Calculated properties

We ran r2SCAN on K4Pa3SnO12 [Im-3m, cubic] and found that its plasma energy is 1.24 eV, its root-mean-square Fermi velocity is 1.03 ×10⁵ m/s, its figure of merit ρ0λ is 36.4 ×10⁻¹⁶ Ω m² and its spin polarization of the current is -99 %.

When YbPb3 [Pm-3m, cubic] is calculated with r2SCAN, the plasma energy is 4.36 eV, the root-mean-square Fermi velocity is 8.31 ×10⁵ m/s and the figure of merit ρ0λ is 23.1 ×10⁻¹⁶ Ω m².

We ran r2SCAN on Pd2AgZn9 [P4/mmm, tetragonal] and found that its plasma energy is 7.91 eV, its root-mean-square Fermi velocity is 11.7 ×10⁵ m/s, its figure of merit ρ0λ is 9.57 ×10⁻¹⁶ Ω m², its minimum plasma frequency is 7.67 eV, its largest principal plasma frequency is 8.02 eV and its resistivity scaling figure of merit ρλ for the best axis is 9.34 ×10⁻¹⁶ Ω m².

When PtIn5 [I4/mcm, tetragonal] is calculated with r2SCAN, the plasma energy is 4.31 eV, the root-mean-square Fermi velocity is 9.51 ×10⁵ m/s, the figure of merit ρ0λ is 26.7 ×10⁻¹⁶ Ω m², the minimum plasma frequency is 3.31 eV, the largest principal plasma frequency is 5.83 eV and the resistivity scaling figure of merit ρλ for the best axis is 16.0 ×10⁻¹⁶ Ω m².

When Mg4In5 [I4/mmm, tetragonal] is calculated with r2SCAN, the plasma energy is 7.15 eV, the root-mean-square Fermi velocity is 11.1 ×10⁵ m/s, the figure of merit ρ0λ is 11.4 ×10⁻¹⁶ Ω m², the minimum plasma frequency is 7.04 eV, the largest principal plasma frequency is 7.20 eV and the resistivity scaling figure of merit ρλ for the best axis is 11.3 ×10⁻¹⁶ Ω m².

When La2Cu3Ga4Al [P-4m2, tetragonal] is calculated with r2SCAN, the plasma energy is 4.71 eV, the root-mean-square Fermi velocity is 6.31 ×10⁵ m/s, the figure of merit ρ0λ is 15.0 ×10⁻¹⁶ Ω m², the minimum plasma frequency is 3.72 eV, the largest principal plasma frequency is 5.13 eV and the resistivity scaling figure of merit ρλ for the best axis is 12.5 ×10⁻¹⁶ Ω m².

We ran r2SCAN on Au4GaAl [P21/c, monoclinic] and found that its plasma energy is 6.62 eV, its root-mean-square Fermi velocity is 10.3 ×10⁵ m/s, its figure of merit ρ0λ is 12.2 ×10⁻¹⁶ Ω m², its minimum plasma frequency is 6.15 eV, its largest principal plasma frequency is 7.28 eV and its resistivity scaling figure of merit ρλ for the best axis is 10.4 ×10⁻¹⁶ Ω m².

When Ca2Pt2As [Immm, orthorhombic] is calculated with r2SCAN, the plasma energy is 4.05 eV, the root-mean-square Fermi velocity is 9.22 ×10⁵ m/s, the figure of merit ρ0λ is 28.9 ×10⁻¹⁶ Ω m², the minimum plasma frequency is 0.48 eV, the largest principal plasma frequency is 6.84 eV and the resistivity scaling figure of merit ρλ for the best axis is 10.2 ×10⁻¹⁶ Ω m².